DFT results

Compound	Space group	System	Theory	Remark	Result
interstitial F at the θ-CuAl₂ (101)[010] symmetric tilt grain boundary	-	4.34 at/nm² of solute	r2SCAN meta-GGA	a lower structure of the clean boundary exists; the solute changed the boundary's structure	minimum F-Al internuclear distance 1.80 Å; expansion normal to the boundary relative to the clean boundary 0.44 Å
Al	Fm3̄m, #225	Mn-F complex (substitutional Mn and off-center substitutional F on two Al sites), supercell of 108 sites, pair distance 3.41 Å, ideal sites 3.99 Å apart, 2 shared host neighbours, F with 3 neighbouring Al	r2SCAN meta-GGA	-	shortest fluorine-aluminum distance 1.92 Å; F off-site displacement 1.53 Å
ScAl₃	Pm3̄m, #221	Fᵢ, another low-energy configuration, F with 2 neighboring Al, 1.48 Å from the closest Al site of the perfect crystal	r2SCAN meta-GGA	-	shortest fluorine-aluminum distance 1.82 Å
Ru2Al3	I4/mmm	F migration by the interstitial mechanism, at the highest saddle for diffusion within the (001) plane, F next to 2 Al	r2SCAN meta-GGA	-	shortest fluorine-aluminum distance 1.72 Å; distance between the F atom and the closest Al site of the perfect lattice 1.35 Å; F hop length 1.99 Å
interstitial F at the Σ7 (321)[-111] symmetric tilt grain boundary in CsCl-type NiAl	-	3.26 solute atoms per nm²	r2SCAN meta-GGA	the solute changed the boundary's structure	minimum F-Al internuclear distance 1.84 Å; net atomic charge of the F solute from Bader analysis -1.02 e; expansion normal to the boundary relative to the clean boundary 0.49 Å
interstitial F solute at the symmetric Σ5 (210) grain boundary with tilt axis [001] in CsCl-structure RuAl	-	2.51 at/nm² of solute	r2SCAN meta-GGA	the solute changed the boundary's structure	minimum F-Al internuclear distance 1.96 Å; minimum F-Ru internuclear distance 2.20 Å; net atomic charge of the F solute from Bader analysis -0.97 e; expansion normal to the boundary relative to the clean boundary 0.38 Å